DFT results

Calculations on the reaction Ru(tmm)(CO)* → Ru(tmm)* + CO* on Ru(10-11) (tmm: trimethylenemethane) with harmonic transition-state theory on rev-vdW-DF2 (remark: this method missed its lab check on barriers) yield a log10 kf(200 °C) in s⁻¹ of 10.7, a log10 kf(300 °C) in s⁻¹ of 11.1, a log10 kf(400 °C) in s⁻¹ of 11.3 and a log10 of the reverse rate constant in s⁻¹ at 300 °C, per site at unit coverages of 10.0.

Calculations on Pt(MeCp)Me3 adsorbed on fluorinated α-Al2O3(0001), with 15.3 bridging F per nm² (coverage 0.73 × 10¹⁴ cm⁻², molecular state) with rev-vdW-DF2//r²SCAN+rVV10 (remark: not checked against measurements) yield an E_ads (negative for stable adsorption) of -0.40 eV.

Calculations on an O atom (bonded to 3 In and 1 Ga at 1.93 to 2.39 Å) in a-In-Ga-O (cation ratio In:Ga = 1:1) (undefected host, quenched structure no. 2) with r²SCAN with semicore states (remark: such values missed their lab check; a learned potential made the glass) yield a nuclear quadrupole coupling constant C_Q of ¹⁷O of -1.37 MHz.

Calculations on a K atom occupying a Ga lattice site (K_Ga) in beta-Ga2O3 (lowest formation energy configuration for each q) with r²SCAN (remark: not checked against measurements) yield a lowest principal value of the defect elastic dipole, q = -2, Fermi energy at the valence-band maximum (expansion positive) of 17.4 eV, an elastic dipole P_mid (intermediate eigenvalue, positive for outward expansion of the crystal), charge -2, EF = VBM of 20.3 eV and a P_max(q = -2, EF = E_VBM), largest eigenvalue of the elastic dipole tensor (positive = expansion) of 24.6 eV.

Calculations on ligand exchange between [B(HO2)(OH)3]⁻ and H2O2 yielding [B(HO2)2(OH)2]⁻ and H2O in aqueous solution (ligand, in any protonation state: peroxide) with PBE0-D3(BJ)/SMD//B3LYP-D4 with 12 explicit outer waters (remark: not checked against measurements, and ωB97M-V/SMD's mean absolute error on binding constants is 1.8 log units) yield a logarithm of the equilibrium constant (log_10 K) at 25 °C of 3.1.

With r²SCAN+rVV10, we obtain for tetragonal (P42/nmc) ZrO2 with Gd on 6.25% of the cation sites and compensating vacancies on 1.56% of the O sites (clamped to the polar phase's (001) plane at +1% biaxial strain, in its own lowest orientation, one quasi-random Zr30Gd2O63 cell) an effective coordination of Gd atoms of 7.6, an average bond length of Gd of 2.357 Å, an effective coordination of Zr atoms of 6.2, an average bond length of Zr of 2.146 Å, an effective coordination of O atoms of 3.2 and an average bond length of O of 2.156 Å.

Experimentally, InP (F-43m) has a defect level above the valence band of 0.04 eV (for C, acceptor) and a defect level above the valence band of 41.3 meV (for C, acceptor). With DD-RSH-CAM, we obtain for C on In's site in zinc-blende InP (F-43m) (remark: a charge may not be stable; this method missed its lab check) a transition level ε(0/-1) measured from the VBM of 1.37 eV and a transition level ε(0/-1) measured down from the CBM of 0.08 eV.

Calculations on orthorhombic CaTiO3 (Pnma) with r²SCAN+rVV10 with PBEsol's Born charges and ε∞ (remark: this method missed its lab check; a very soft mode makes the permittivity uncertain along one axis; functionals disagree over twofold along one direction; the soft mode is very sensitive to the pseudopotentials; r2SCAN+rVV10 overestimates undoped CaTiO3's permittivity) yield a static εr (at 0 K) of 491.

With HSE06 on r²SCAN geometries, we obtain for boron-doped germanium (Fd-3m) with a substitutional dopant concentration of 8.1×10²⁰ cm⁻³ (1.85 at.%) (periodically repeated neutral dopants, lattice constants fixed at the undoped r2SCAN values, no SOC, L-point conduction band edge) (remark: not checked against measurements; the band edge that is followed isn't the host's outermost in this method) a calculated host bandgap before doping of 0.752 eV.

Calculations on an unsupported 5-cation-layer ZrO2 (001) slab cleaved from the monoclinic P21/c phase (nothing adsorbed on either face) with one-shot HSE06 on r²SCAN+rVV10 orbitals and geometries (remark: not checked against measurements; the k-mesh can miss a band edge) yield an ionisation energy I (mean of top and bottom faces) of 8.09 eV, an electron affinity averaged over both surfaces of 2.94 eV and a calculated band gap Eg (counting any surface states) of 5.2 eV.

Calculations on SiH2(NEt2)2 adsorbed on bare Si(100), with buckled dimers (p(2×2)) (coverage 0.42 × 10¹⁴ cm⁻², molecular state) with rev-vdW-DF2//r²SCAN+rVV10 (remark: the same calculation in r2SCAN+rVV10 missed its lab check; partly dissociated, with a bond stretched by over 18%; at best metastable, as a reacted form is lower in r2SCAN+rVV10) yield an E_ads (negative for stable adsorption) of -2.43 eV.

Calculations on zirconium substituted on the hafnium site at the 180° domain wall on (010) in ferroelectric Pca2_1 HfO2 (with the tetragonal pattern reversed and the polar layers in register, which is locally Pbca, at -2% biaxial strain across the polar axis, charge 0, defect at (0, 0, 0) of the non-polar parent's cell, one defect per 52 Å² of wall, wall moving with oxygen crossing the cation plane) with PBEsol on r²SCAN+rVV10 geometries (remark: not checked against measurements) yield an energy barrier for the domain wall to step through the defect in the easier direction of 0.723 eV, a migration barrier for the domain-wall step through the defect, harder direction of 0.731 eV, a ΔE_barrier for the DW to pass the defect, overall, easier direction of 0.733 eV, an overall energy barrier for the domain wall to pass the defect, harder direction of 0.733 eV and a domain-wall motion barrier without the defect, for the same wall area of 0.724 eV.